[r²SCAN+rVV10//rev-vdW-DF2] the reaction SiClCH3* → SiCH3* + Cl* on Mo/Si-terminated tetragonal MoSi2(110) (remark: not checked against measurements): reaction energy for separately adsorbed reactants and products = -0.29 eV
[rev-vdW-DF2] the reaction Rh(MeCp)(chd)* → Rh(chd)* + (MeCp)* on Rh(100), chd: 1,3-cyclohexadiene (remark: this method puts whole depositions too far uphill; an adsorbed state has a lower form, perhaps behind a barrier): reaction energy for separately adsorbed reactants and products = -2.93 eV
[r²SCAN molecular dynamics] Cu(100), with half a layer of Cl in fourfold hollows (c(2×2)), recoil ejection of CuCl from the surface, CuCl incl. shared ligands, outward surface-normal recoil of 6.222 eV (one trajectory), 8 Cu-Cu, 1 Cu-Cl, 3 Cl-Cu surface bonds, Cu 1.66 Å below the top atom, 1.01 nm² cell, 0 K: outward normal displacement Δz of CuCl at 134.57 fs = 3.52 Å, outward normal displacement Δz of CuCl at 162.53 fs = 4.04 Å, outward normal displacement Δz of CuCl at 194.78 fs = 4.54 Å, outward normal displacement Δz of CuCl at 236.71 fs = 5.04 Å, outward normal displacement Δz of CuCl at 294.49 fs = 5.53 Å
[HSE06//r²SCAN+rVV10] rearranged form of amorphous Si3N4 with F and NH, after adsorbing 6.9 HF per nm², removal of one surface atom as NH3(g), 1.16 nm² cell (remark: not checked against measurements; a rebuilt layer, which a real surface needn't reach; an upper bound; one patch of a glass that a learned potential made): lowest-energy removal cost among the sites examined, any ligands taken off the surface = 0.34 eV
[transition-state theory on r²SCAN+rVV10] Ge(111) with a monolayer of H (one on each outermost Ge atom), etch step (*Ge)GeF3 → *GeF + GeF2(g) (GeF2 leaving; once the site has reacted with 2 HF), 1.25 nm² slab model (remark: this method missed its lab check on barriers): base-10 logarithm of the rate constant k (s⁻¹) for crossing the activation barrier at 25 °C = -4.7, base-10 logarithm of the rate constant k (s⁻¹) for crossing the activation barrier at 250 °C = 3.3, base-10 logarithm of the rate constant k (s⁻¹) for crossing the activation barrier at 600 °C = 7.5
[RPBE//r²SCAN+rVV10] otherwise clean GaSb(110), reaction PH2* + H* → PH* + H2(g) (elimination from an adsorbed fragment; the group's H leaves with the other site's H) at two bonded surface atoms (Ga-PH2 and Sb-H), 1.58 nm² cell (remark: not checked against measurements; a higher saddle may lie on the way): activation energy barrier (Ea) = 1.17 eV, reverse barrier from the adsorbed products = 0.86 eV
[ωB97X-D3(BJ)] intermediate species in the vapor-phase ligand exchange of Zr(CH3)2F2 with Al(CH3)3 producing Zr(CH3)3F and Al(CH3)2F, spin singlet, original and newly formed bonds coexisting: Zr-F internuclear distance for the bond broken in going from reactants to products = 2.17 Å, Zr–F Mayer BO (bond cleaved in the reaction) = 0.36, Al-C internuclear distance for the bond broken in going from reactants to products = 2.07 Å, Al–C Mayer BO (bond cleaved in the reaction) = 0.71, d(Zr–C) for the bond formed by the reaction = 2.49 Å, Zr-C MBO (bond formed on reaction) = 0.43
[r²SCAN+rVV10] short-circuited TiC(111)/ZrO2(001)/TiC(111) capacitor with a polar Pca2_1 film and Ti-terminated electrodes, abrupt monodomain MFM stack, ferroelectric of 8 cation layers, rs-TiC strained to its lattice, P with respect to cubic fluorite (remark: not checked against measurements; the film became distorted at an interface): out-of-plane electric field Ez inside the film (negative if antiparallel to P) = -0.7 MV/cm
[RPBE] hexagonal Co [#194], F bound to a monovacancy, ferromagnetic, F coordinated by 9 Co, including the vacancy formation energy, referenced to HF with H2 released (remark: not checked against measurements): dissolution energy neglecting zero-point vibrations = 3.44 eV, ZPE-corrected solution energy = 3.36 eV
[binary-encounter-Bethe (BEB) theory on G0W0 levels//ωB97X-D3(BJ)] gaseous H2, name: hydrogen (remark: not checked against measurements): electron-impact total ionization cross section (TICS) at 20 eV = 0.204 Å², electron-impact total ionization cross section (TICS) at 30 eV = 0.601 Å², electron-impact total ionization cross section (TICS) at 50 eV = 0.889 Å², electron-impact total ionization cross section (TICS) at 70 eV = 0.937 Å², electron-impact total ionization cross section (TICS) at 100 eV = 0.897 Å², electron-impact total ionization cross section (TICS) at 200 eV = 0.686 Å²
[HSE06 ΔSCF on r²SCAN geometries] zinc-blende GaAs [F-43m], Be on Ga's site next to interstitial Li, charge 0, atom: Be with 4 As at 2.24 to 2.35 Å and 1 Li at 2.41 Å, part of the defect (remark: such values missed their lab check, which had only other elements; one k-point can split like atoms by about 0.3 eV): Be 1s core-level binding energy shift relative to substitutional Be on the Ga site in charge state -1 = 0.46 eV
[DFT (r2SCAN)] diffusion of the pair of substitutional Si and a vacancy on Ni sites along the Σ5 (310)[001] symmetric tilt grain boundary in CsCl-type NiAl (remark: not checked against measurements; a path might leave an antisite behind; the defect's lowest form includes an antisite, and might come apart; a lower path may exist): lowest-direction migration energy relative to bulk = -1.51 eV, migration barrier in the easiest direction minus the bulk's, plus the segregation energy = -3.07 eV
[r²SCAN+rVV10] perovskite-phase KNbO3, (111) film strained biaxially by +2%, Cm symmetry, apc ≤ bpc ≤ cpc (remark: not checked against measurements): avg. Nb polar shift ∥ a = 0.129 Å, polar displacement parallel to b averaged over niobium sites = 0.128 Å, mean polar off-centring of niobium along the c axis = 0.128 Å, polarization P from ionic displacements and formal charges = 30.0 μC/cm2
[PBEsol + non-self-consistent spin-orbit coupling on rescaled r²SCAN geometries] tetragonal Al3Hf [#139], freestanding 0.47 nm (112) film, D0_22 structure, 2 atomic layers thick: g(EF), electronic density of states per atom at the Fermi level = 0.290 states/(eV atom)
[r²SCAN+rVV10] hydrogenated amorphous carbon (a-C:H) with 36% H (modelled as C96H54), reaction C=C + HCl → C(Cl)-CH of one molecule with one C=C bond, at one 1.32 Å bond picked as typical, with the attacked C bonded to 3 C, and the double bond's other C to 3 C at angles of 116° and 126° to the bond, in the product (remark: the glass is a bond-switching model): distance from the attacked C to the double bond's other C = 1.53 Å, distance between the attacked C and the Cl of the molecule = 1.91 Å, distance d(Cl–H) between the molecule's Cl and the H being transferred = 2.18 Å, distance from the double bond's other C to the transferred H = 1.08 Å
[r²SCAN ΔSCF on r²SCAN+rVV10 geometries] hydroxylated wurtzite ZnO(0001) with a bridging OH density of 5.6 × 10¹⁴ cm⁻², surface Zn atom (bonded to 4 O; 1.3 Å below the adsorbate-free surface's top heavy atom) beside the adsorbed product of the step OH* + HCOOH → O2CH* + H2O, coverage 0.92 × 10¹⁴ cm⁻² (remark: the slab has an unscreened polarization field; the product may have lower forms): final-state relaxation term in BE(Zn 2p3/2) − BE(substrate Zn 2p3/2) = 0.21 eV
[r²SCAN+rVV10 on r²SCAN geometries] Ti_i in a-SiCN:H ([H] = 39 at.%), charge state q = 0, lowest-energy site per supercell, averaged over supercells (remark: not checked against measurements; the glass is a bond-switching model): insertion energy relative to bulk Ti = 0.41 eV, solution energy referenced to the isolated Ti atom = -4.47 eV
[r²SCAN+rVV10] zinc- and hafnium-codoped wurtzite AlN, with 8.33% and 8.33% of cation sites occupied, respectively, (0001) film, biaxial strain ε = +2%, one Al40Zn4Hf4N48 quasirandom cell, lowest-lying unconstrained +P to −P path found, 48 f.u. (remark: not checked against measurements): energy barrier for polarization reversal = 71.5 meV per formula unit
[DFT (r2SCAN)] amorphous Ga-Zn oxide (Ga:Zn = 1:1), O atom (bonded to 2 Ga and 1 Zn; to 1 Ga and 2 Zn without the defect; 3.74 Å from the defect) at interstitial H (charge -1; as a hydroxyl; nearest metals Zn at 2.4 Å, Ga at 2.5 Å, Ga at 2.6 Å, Zn at 2.7 Å and Ga at 3.0 Å) (remark: not checked against measurements; a learned potential made the glass; metals trap two of the electrons; includes a lasting rearrangement of the glass; without the cell's charged background, about 0.2 eV higher per unit of positive charge; with the core hole its sign may differ): O 1s binding energy shift in the initial-state approximation, relative to the O mean in the pristine film = -0.47 eV, initial-state O 1s core-level shift (CLS) from the same atom's binding energy in the pristine structure = -0.29 eV
[r²SCAN+rVV10] ferroelectric o-phase (Pca21) ZrO2 (001) layer between two grounded Mo (110) contacts, 8 cation planes thick, bcc Mo strained to fit the film, abrupt single-domain model, polarization counted from cubic fluorite, with 1/2 F added for each outermost cation at its top interface, polarized away from the top interface, at the interface that the polarization points away from (remark: not checked against measurements): maximum height of the film's O atoms above its outermost cation plane = 1.77 Å
[DFT (r2SCAN)] polar orthorhombic (Pca21) HfO2 with Al on 6.25% of the cation sites and Nb on 6.25% of the cation sites, in-plane lattice fixed to the polar phase's (001) plane at -2% biaxial strain, most stable orientation of this phase, one Hf28Al2Nb2O64 special quasirandom structure (remark: not checked against measurements): ΔE vs. polar Pca21 film = -10.0 meV per formula unit
[DD-PBE0 on HSE06 geometries] 4H-SiC [P63mc], Mg on Si's site next to Si on C's site, 4H polytype, charge +3, spin 1/2, on the quasi-cubic site of C and the quasi-cubic site of Si, about Cs symmetry, nucleus: Si with 3 C at 1.83 to 1.91 Å and 1 Mg at 2.37 Å, with the most spin, mean of 2 alike (remark: the isotropic part lacks core polarization): Si-29 contact hyperfine constant = -125 MHz, ²⁹Si dipolar hyperfine coupling T (A∥ = a_iso + 2T) = -36.8 MHz
[DFT (r2SCAN)] GaAlAs2 (P-4m2) with Te on 3.12% of the As sites (6.8×10²⁰ cm⁻³), ordered alloy, periodic array of neutral dopants, at the undoped r2SCAN lattice, no spin-orbit coupling (remark: not checked against measurements; the sampled k-points may miss some valleys): Fermi level position above the CBM (pristine host, same electron density, compensating jellium) = 0.434 eV
[hybrid DFT (HSE06)] rutile TiO2 [#136], Pd_{Ti} center, charge +1, spin 1/2, about C1 symmetry, nucleus: Ti with 6 O at 1.82 to 2.19 Å, 2.19 Å from the atom with the most spin (remark: hardly checked against measurements for such a metal; a lower, rearranged state exists): principal titanium-47 hyperfine parameter closest to zero = 1.99 MHz, ⁴⁷Ti hyperfine matrix eigenvalue with the second-largest absolute value = 2.26 MHz, principal value of A(⁴⁷Ti) with the largest magnitude = 2.35 MHz, core spin-polarisation contribution to the ⁴⁷Ti Fermi contact term = -0.77 MHz